Q: What does rev-vdW-DF2 give for the band of the rock of CH3 bonded to Si (mixed with the motion of the slab's own bonds; the 2nd highest in wavenumber of 3 such; 3 modes per cell) at the reacting site after the step O-H* + SiMe3(NC4H8) → O-SiMe2(NC4H8)* + CH4 on a-SiO2 (4.1 OH/nm²) (1.5 nm² cell) (remark: not checked against measurements; one small patch, and a learned potential made the glass; the product may have lower forms)?
A: The IR intensity per cell with the field normal to the surface is 7.8 km/mol.